Compound	Symmetry	Functional	Magnetic moment per atom [Bohr magnetons per atom]
CsTiBr3	Cmcm	r2SCAN+rVV10	0.00
InNa₃S₃	C2/c, no. 15	r2SCAN+rVV10	0.00
Th2PaIr3Pd2	Cmcm	DFT (r2SCAN)	0.00
CaGa2Te4	P4/nbm	r2SCAN+rVV10	0.00
SnPt₂Sr₂	C2/c, no. 15	DFT (r2SCAN)	0.00
Li₃SiB₂C₂	P3m1, no. 156	DFT (r2SCAN)	0.00
Heusler InNi₂Mg	Fm3̄m, no. 225	DFT-PBEsol	0.00
La₆AsTe₂	P6̄2m, no. 189	DFT-PBE	0.00
Sr(OH)₂·2H₂O	Cm, no. 8	DFT (r2SCAN)	0.00
Rh₆SrAs₄	I4mm, no. 107	DFT (r2SCAN)	0.00
AlRb₆Sb₃	P2₁/m, no. 11	r2SCAN+rVV10	0.00
TlLiTe	P4/nmm, no. 129	r2SCAN+rVV10	0.00
Sn₂CdAg₂Pd₅	R3̄m, no. 166	DFT (r2SCAN)	0.00
lithium hexafluorosilicate	P312, no. 149	hybrid DFT (HSE06)	0.00
AlVMo2O6	R32	DFT (r2SCAN)	0.00
CrNaSe	P4/nmm, no. 129	DFT (r2SCAN)	0.00
LuHf2Ir3Sn3	I-4m2	DFT (r2SCAN)	0.00
PtCs₂P₆	P3̄1m, no. 162	DFT (r2SCAN)	0.00
TcOCl2·2H2O	C2/m	r2SCAN+rVV10	0.00
Os₄LaNaP₄	Cmmm, no. 65	r2SCAN+rVV10	0.00
Ni₃Li₂O₅	C2/m, no. 12	r2SCAN+U	0.20
Mn₂CdO₃	Cmc2₁, no. 36	r2SCAN+U	0.00
cesium tetrachloropalladate(II)	P4/mmm, no. 123	r2SCAN+rVV10	0.00
MnBiS₂I	R3m, no. 160	r2SCAN+rVV10	0.00